Computed values

r2SCAN meta-GGA run on cubic Ti3Co5 (Im-3m, no. 229) finished: K_0 = 164 GPa